- RhAl in Pm-3m, randomly placed interstitial N atoms, 6.1 per 100 lattice sites: r²SCAN on PBEsol geometries (remark: a cell changed shape, which a film might not allow; not fully relaxed) DOS at EF 0.31 states/(eV atom)
- gas-phase reaction Si(SiMe3)Cl3 → SiCl3 + SiMe3: PBE0-D3(BJ) bond dissociation enthalpy (BDE) at 298 K 335.6 kJ/mol, molar reaction entropy Δ_rS_m at 298 K and 1 bar 183 J/(mol K)
- gas-phase dissociative electron attachment e⁻ + MoCp(NH2)2 → Mo(NH2)2⁻ + Cp: r²SCAN-D4//ωB97X-D3(BJ) (remark: not checked against measurements; a ground state's spin is unsure) thermochemical threshold at 0 K 2.99 eV
- Ta((CH3)3CN)(N(CH3)2)3 adsorbed on Si-terminated TaSi2(10-12): rev-vdW-DF2 (remark: this method missed its lab check on binding energies) free energy of adsorption with harmonic vibrational contributions at 200 °C and 10 Pa -0.42 eV, free energy of adsorption with harmonic vibrational contributions at 300 °C and 10 Pa -0.05 eV, free energy of adsorption with harmonic vibrational contributions at 400 °C and 10 Pa 0.31 eV
- gas-phase dissociation InBr3(PMe3)⁺ (in loosely held pieces) → InBr3 + PMe3⁺: ωB97M-V//ωB97X-D3(BJ) (remark: not checked against measurements) E_diss at 0 K 0.46 eV
- the reactant complex of the gas-phase reaction MoOF4 + cyclo[OSiH2OSiH2OSiH2OSiH2] → MoO(OSiH2OSiH2OSiH2OSiH2F)F3, singlet; second reactant: a molecular model of a siloxane ring of four Si; surface modeled: silica: ωB97X-D3(BJ) Mo–F distance (bond broken in the reaction) 1.86 Å, MBO(Mo–F) for the bond broken during the reaction 0.86, Si–O distance (bond broken in the reaction) 1.68 Å, MBO(Si–O) for the bond broken during the reaction 0.92, distance between the Mo and O atoms that become bonded in the reaction 2.43 Å, Mayer bond index of the Mo-O bond that the reaction creates 0.21
- the aqueous oxidation of the Si-Si bond of Si(SiH3)2(OH)-SiH3 (a cluster model of silicon) by HOCl, 3 further explicit waters, etchant at 1 mol/L, one-step oxidation: LC-ωPBE-D3(BJ)/SMD//B3LYP-D4 (remark: this method missed its lab check; the change with temperature is unreliable) decadic logarithm of the Eyring–Polanyi rate per bond in s⁻¹ at 80 °C with etchant at 1 mol dm⁻³ -1.1
- gaseous Ga(O)Me, name: methyloxogallium: binary-encounter-Bethe (BEB) theory on Hartree-Fock orbitals with an ωB97M-V threshold (remark: not checked against measurements) maximum total electron ionization cross section σ_max 7.76 Å², electron energy at the ionization cross section maximum 80 eV
- CuAu-I ordered As2GaIn in P-4m2, #115, oxygen-for-arsenic substitution, ordered alloy, lowest-energy configuration for each charge state: DD-r²SCAN (remark: not checked against measurements) lowest principal value of the force dipole tensor at defect charge q = +1, Fermi level at the top of the valence band (positive when it dilates the crystal) -10.4 eV, middle eigenvalue of the elastic dipole tensor, charge state +1, EF at the valence band maximum (positive for lattice expansion) -7.8 eV, highest principal component of the elastic dipole tensor, P_max (charge state +1, Fermi level at the valence band maximum, positive for expansion of the host) 3.5 eV
- AlCl2I* -> AlClI* + Cl* on γ-TiAl(110) with Al termination: RPBE//rev-vdW-DF2 activation energy from the adsorbed reactant 0.18 eV, apparent activation barrier, referenced to the gas-phase reactant -1.07 eV
- CH2CHC adsorbed on Al-terminated Al3Ta(110): optB88-vdW//rev-vdW-DF2 (remark: the same calculation in rev-vdW-DF2 missed its lab check) E_form using CH4 gas and H2 gas as references 3.44 eV
- parallel-plate capacitor of wurtzite-type Al0.67Sc0.33N(0001) with both Al(111) plates grounded, 8 cation planes thick, ordered alloy with zigzag chains of the rarer cation, fcc Al strained to fit the film, abrupt single-domain model, with 1/3 O added for each outermost cation at its top interface, polarized away from the top interface: r²SCAN+rVV10 (remark: not checked against measurements; an electrode reconstructed) electric field in the film perpendicular to the interfaces (positive in the polarisation direction) -5.2 MV/cm